DFT results

K3HfTa2O9 in P-3m1, substitutional Sb impurity at the Ta site, 1 in 6 / DFT (PBEsol) / density of states N(E) averaged over approximately E_F ± 0.4 eV 0.403 states/eV per atom
ScTiAl6 in P4/mmm, substitutional Si impurity at the Al site (next to 8 Al, 2 Sc and 2 Ti), 1 in 24 / DFT (PBEsol) / density of states N(E) averaged over approximately E_F ± 0.4 eV 0.451 states/eV per atom
D03 Fe3Ga, substitutional Mn impurity at the Ga site, 1 in 8 / PET-OMat-S (machine-learned potential) / substitution energy 0.50 eV
HfSb2 in P4/nmm, neutral antisite Sb on the Hf sublattice, 24-atom cell / HISS / density of states N(E) averaged over approximately E_F ± 0.4 eV 0.297 states/eV per atom
Mn4GaAl, (100) film, about 8 Å thick ({110} on the underlying tetragonal axes) / DFT (PBEsol) (remark: doubtful) / density of states N(E) averaged over approximately E_F ± 0.2 eV 0.742 states/eV per atom / spin polarization near E_F 5.30 % / maximum atom-resolved spin moment 1.530 μB
SrSn5Te6 in C2/m / DFT (r2SCAN) / average volume per atom 33.5 Å³ per atom
HfTa3C4 in Cmmm, neutral Ta vacancy (site 2 of 2), 32-atom cell, from the pure elements / TM (remark: doubtful: it includes the strain energy of another functional's geometry) / ΔE_f 5.60 eV
PdBiAs in P213, (001) face, 9.5 Å film / hybrid DFT (HSE06) / density of states N(E) averaged over approximately E_F ± 0.2 eV 0.320 states/eV per atom
Sr3Ga2As4 in C2/m, Cd substituting for Ga, 1 in 6 / hybrid DFT (HSE06) / density of states N(E) averaged over approximately E_F ± 0.4 eV 0.179 states/eV per atom
Ca3Zn4 in Immm, (010) face, 6.6 Å film / DFT (r2SCAN) / γ_surf 0.86 J/m2
Y7Pt2Se2 in Imm2, (010) surface, 15.1 Å film / DFT (PBEsol) / γ_surf 1.56 J/m2
PdAg4Sn in C2/m, (010) surface, 6.4 Å film / HSE12s (remark: doubtful: it includes the strain energy of another functional's geometry) / γ_surf 0.83 J/m2